O-vacancy defect near the SiO2–4H-SiC(1-100) interface, distance to interface 2 = 1.2 Å, in a-SiO2, Si coordination number 2; HSE06 (remark: one site in one model; this method missed its lab check); A_iso(29Si) of the atom with the highest spin population, q = +1: -207.2 MHz
Si dangling bond (backed by three Si) near the interface of HfO2/SiO2 on Si(001) (model 2), d = 0.6 Å into Si, interface 4: lower Si(001)/SiO2; HSE06 (remark: one site in one model; this method missed its lab check); A_iso(29Si) of the atom with the highest spin population, q = 0: -281.6 MHz